Computed values

Q: What does r2SCAN+rVV10 give for a free-standing (101) film of 5 cation layers cut from tetragonal (P42/nmc) HfO2 (indexed on a 3.6 × 3.6 × 5.2 Å cell, with 1 × (O replaced by 2 Cl) on each face per 45 Å² cell) (remark: not checked against measurements)?
A: The surface stress along the cell's 7.13 Å edge (positive if tensile) is 1.63 N/m, the surface stress perpendicular to the cell's 7.13 Å edge (positive if tensile) is 3.01 N/m and the magnitude of the shear surface stress along the cell's 7.13 Å edge is 0.23 N/m.